First-principles data

OH-terminated α-cristobalite SiO2(101) with 4.9 single Si-OH groups per nm², band of the Si-O stretch of OH bonded to Si (mixed with the motion of the slab's own bonds; the lower in wavenumber of 2 such; 2 modes per cell) at the reacting site after the step O-SiMe3* + SiCl4 → O-SiCl3* + SiMe3Cl (earlier: SiMe3(NMe2) binds at O-H and loses NMe2 as HNMe2), 1.6 nm² cell by HSE06-D3(BJ) (remark: the product may have lower forms) -> mean bond distance of the stretching bonds 1.624 Å
heavily Cl-doped GaN (P6₃mc) at a doping level of 6.1×10²⁰ cm⁻³ (1.39% of N replaced), periodic array of neutral dopants, at the undoped r2SCAN lattice, no spin-orbit coupling by TASK on r²SCAN geometries (remark: not checked against measurements) -> energy shift of the top of the valence band on doping, with the cores of the host atoms lined up -0.050 eV, spectral weight retained by the valence band edge 97 %, fraction of the valence band edge state on chlorine 0.1 %, EC(doped) − EC(undoped) with the host cores aligned -0.101 eV, CBM spectral weight 98 %, percentage contribution of chlorine to the conduction band minimum (CBM) 0.4 %
van der Waals heterostructure of monolayer PtSe2 on polar monolayer In2Te3 (α-In2Se3 structure), 2×2 on √3×√3 cells, rotated by 30°, the polar layer strained to fit, the polar layer's dipole away from PtSe2, which lies on its sixfold side by HSE06 on r²SCAN+rVV10 geometries (remark: not checked against measurements) -> calculated Eg 1.19 eV
amorphous phase of In-Ga-Zn-O with 5:1:3 cation stoichiometry, O atom (bonded to 2 In and 1 Ga at 1.87 to 2.11 Å), defect-free, quenched sample 5 by HSE06 on r²SCAN geometries (remark: such values missed their lab check; a learned potential made the glass) -> ¹⁷O quadrupole coupling constant (C_Q) 6.00 MHz
aqueous [Ru(C3H4N2)2(H2O)4]²⁺ ion, octahedral, singlet, ligand bound by 2 ring N, protonated at ring N ×2; ligand, in any protonation state: imidazole by ωB97M-V/SMD//B3LYP-D4 with no outer waters -> partial charge on Ru from IAO population analysis 0.84 e, mean intrinsic atomic orbital charge per imidazole ligand 0.26 e, mean IAO fragment charge per aquo ligand 0.16 e, q_IAO(most positive H) 0.434 e
wurtzite GaN in P63mc, pair made of an indium atom occupying a gallium lattice site and a manganese atom occupying a gallium lattice site, charge 0, spin 2, about Cs symmetry, nucleus: N with 3 Ga at 1.94 Å and 1 Mn at 2.03 Å, 2.03 Å from the atom with the most spin by PBEsol on HSE06 geometries -> ¹⁴N Fermi contact hyperfine constant 3.25 MHz, axial part b of the ¹⁴N hyperfine interaction (A∥ = a_iso + 2b) 0.72 MHz, CQ(¹⁴N) -1.03 MHz, spin density integrated over the atom's Voronoi cell 0.092 electrons
rock salt AlN with In on 4.17% of the cation sites and Lu on 4.17% of the cation sites, stress-free, one quasi-random Al44In2Lu2N48 cell by r²SCAN+rVV10 (remark: this method missed its lab check) -> energy relative to the wurtzite phase 351.8 meV per formula unit
Si–H bond cleavage in Si(SiH3)3-H (Si cluster model) by H2O in aqueous solution, 1 further explicit water, in pure water, direct path with no adduct by ωB97M-V/C-PCM//B3LYP-D4 (remark: this method missed its lab check; the change with temperature is unreliable) -> log10(k_Eyring/s⁻¹) per bond at 80 °C in pure water -14.8, log10(k_Eyring/s⁻¹) per bond at 160 °C in pure water -11.0
isolated C atom adsorbed on the basal plane of single-layer 1T-HfS2 by r²SCAN+rVV10 (remark: the adatom is metastable, as it's lower once it enters or rearranges the surface) -> d(ad–S), shortest, most stable site 1.77 Å, height h at the preferred adsorption site, above the top atom of the clean surface -0.18 Å, atoms-in-molecules (AIM) charge at the lowest-energy site -0.88 e, abs(μ_spin) on the adatom (Hirshfeld, lowest site) 0.00 μB
inward diffusion of F at the Nb(110) surface, 1.6 F atoms/nm², from its most stable site on the surface to that up to 2.15 Å deep by BEEF-vdW on rescaled rev-vdW-DF2 geometries (remark: not checked against measurements) -> overall energy barrier without zero-point correction 4.02 eV
4H-SiC in P63mc, vanadium (V, which isn't a vacancy) on Si's site next to interstitial F, 4H polytype, charge -2, spin 1, on the hexagonal site of Si, about Cs symmetry, nucleus: Si with 1 F at 1.86 Å and 4 C at 1.88 to 1.95 Å, 3.08 Å from the atom with the most spin, mean of 2 alike by DFT-HSE06 -> spin density integrated over the atom's Voronoi cell 0.010 electrons, l = 0 projected spin population in the atom's PAW sphere 0.004 electrons, p-projected spin magnetization within the atom's PAW sphere 0.005 electrons
bare (010) β-Ga2O3, O atom (in OH; bonded to H, and to 2 Ga of the surface) of the adsorbed product of the step H2O → OH* + H* (H2O dissociates at a bond to H), coverage 0.73 per nm² by r²SCAN ΔSCF on r²SCAN+rVV10 geometries (remark: not checked against measurements; the surface is metastable, as it has a lower form; the product may have lower forms) -> ΔBE(O 1s) vs. gas-phase H2O (reference O bonded to 2 H) -1.60 eV, O 1s XPS shift due to initial-state effects, relative to O with 2 bonded H neighbors in H2O vapor 1.62 eV, final-state effect on the O 1s core-electron binding energy shift from O bonded to 2 H in gaseous H2O -3.22 eV
a C dangling bond (backed by three Si, a C adatom over a second-layer C) near the interface of SiO2 on the polar faces of 4H-SiC, 0.5 Å into the amorphous SiO2 from interface 1, the Si face, (0001), of 4H-SiC against SiO2, total charge +1, reaction: among the atoms of C-H + H on an anion, a step that breaks C-H and C-H and forms C-C, Si-C and H-H by HISS (remark: one path at one site in one model; a more direct path may be much lower; the climb out of an intermediate well exceeds this barrier; more than one step, with one saddle converged; the same calculation in HSE06 missed its lab check) -> ETS − EFS 1.06 eV
a-Si3N4 with NH2 and NH surface densities of 4.3 and 4.3 nm⁻², band of the symmetric N-H stretch of weakly hydrogen-bonded NH2 bonded to Si (one mode per cell) at the reacting site after the step N-H* + SiMe3(NMe2) → N-SiMe3* + HNMe2, 1.2 nm² cell by DFT-PBEsol (remark: one small patch, and a learned potential made the glass; the product may have lower forms) -> mean bond distance of the stretching bonds 1.030 Å
aqueous cleavage of the Si-Si bond of SiF-Si at a corner of a ten-atom cage cut from silicon and capped with H, as on a (111) face (a cluster model of silicon) by acid hydrolysis with H3O⁺, 3 further explicit waters, etchant at 1 mol/L, associative path by r²SCAN-D4/SMD//B3LYP-D4 (remark: this method missed its lab check; no saddle was found, so a constrained structure stands in for it; probably too high, as the hydronium must stay beside the bond) -> ΔG(separated reactants → TS2) at 25 °C (H transfer with Si–Si bond breaking) 162.3 kJ/mol
a single Fe adatom at a B step (with a triangular microfacet) of Ru(0001) by transition-state theory on r²SCAN+rVV10 with PBEsol's prefactor (remark: this method missed its lab check on barriers; the program warned about an electronic state; the slab's magnetism may be an artefact; the prefactor is assumed, and may be tenfold off) -> push-out rate per path for descending the step at 25 °C 0.16 s⁻¹, push-out rate per path for descending the step at 100 °C 76 s⁻¹, push-out rate per path for descending the step at 250 °C 83000 s⁻¹, push-out rate per path for descending the step at 400 °C 4e+06 s⁻¹
elementary step SiH3N(CH3)2* → N(CH3)2* + SiH3* on the Si-terminated tetragonal MoSi2(112) slab bearing 6.5 Br per nm², 1.24 nm² cell by rev-vdW-DF2 (remark: this method missed its lab check on clean surfaces' barriers; the surface itself rearranges; the layer rearranges into a higher form than its reference, and a lower one may exist; the layer has a lower arrangement that the search missed; the barrier may be too high, as the path starts above the reactants' lowest state) -> energy barrier for the surface reaction from the adsorbed initial state 1.82 eV
amorphous As2Se3, reaction Se-Se + HF → Se-F + H-Se of one molecule with one Se-Se bond, at one 2.35 Å bond picked for a low transition state, for a low product and as typical, with the attacked Se bonded to 1 Se and 1 As, and the leaving Se to 1 Se and 1 As at an angle of 101° to the bond, at the transition state by r²SCAN+rVV10 (remark: a learned potential made the glass; other bonds change too; the highest of 2 saddles; the attacked bond doesn't fully break) -> magnitude of the imaginary frequency with all other glass atoms fixed 127 cm⁻¹, Se(attacked)–Se(leaving) distance 2.48 Å, interatomic distance from the attacked Se center to the F of the reacting molecule 2.30 Å, d(F_molecule–H_transferred) 4.44 Å, distance d(Se–H) between the leaving and transferred atoms 1.49 Å
(10-10) face of AlN whose topmost Al atoms each carry one OH and whose topmost N atoms each carry one H, band of the umbrella of CH3 bonded to N (6 modes per cell) at the reacting site after the step O-H* + Hf(NMe2)4 → O-Hf(NMe2)3* + HNMe2, 0.9 nm² cell by DFT-PBEsol (remark: not checked against measurements; the product may have lower forms; rough, from few k-points) -> absolute IR intensity A per cell (E ∥ surface, both directions summed) 21 km/mol
rutile TiO2, ruthenium atom occupying a titanium lattice site, net spin 2 μB at charge +2 and 3 μB at charge +1 by DFT-r2SCAN (remark: depends on the cell's size; the host also self-traps holes; from an extrapolated curve; such barriers missed their lab check, and real ones can be far lower) -> classical hole capture barrier at charge +1 from the configuration coordinate diagram 0.07 eV, activation barrier for capture of a hole at charge +1, Marcus model 0.08 eV
S adatom on W(211) by transition-state theory on PBEsol (remark: the same calculation in r2SCAN+rVV10 missed its lab check on barriers) -> single-path hopping rate in the second most favorable direction at 25 °C 4.2e+06 s⁻¹, single-path hopping rate in the second most favorable direction at 100 °C 7.8e+07 s⁻¹, single-path hopping rate in the second most favorable direction at 250 °C 2.2e+09 s⁻¹, single-path hopping rate in the second most favorable direction at 400 °C 1.4e+10 s⁻¹
cubic Y2O3, copper atom occupying an yttrium lattice site, on the Y site with 6 O neighbours at a mean 2.28 Å, net spin 1 μB at charge -1 and 0 μB at charge -2 by DD-r²SCAN (remark: it has rearranged away from the named sites) -> ε(−2/−1) − Ev 4.48 eV, Ec − ε(−2/−1) 2.34 eV
transition state 1 of the Al(OH)2(H2O)-PH2 + OH⁻ reaction in water (Al–P scission, cluster model of AlP), 3 further explicit waters, etchant at 1 mol/L, hydrolysis; at this point: Al-P breaks by ωB97M-V/SMD//B3LYP-D4 -> WBI(Al–P_leaving) 0.16, charge of the central Al in Knizia's intrinsic atomic orbital scheme 1.48 e, net atomic charge of the leaving P from IAO population analysis -0.72 e
amorphous In-Ga oxide (In:Ga = 3:1), In atom (bonded to 6 O at 2.06 to 2.59 Å), defect-free, quenched sample 7 by DFT-r2SCAN (remark: such values missed their lab check, which had only other elements; a learned potential made the glass) -> ¹¹⁵In C_Q -245 MHz, electric field gradient asymmetry parameter 0.76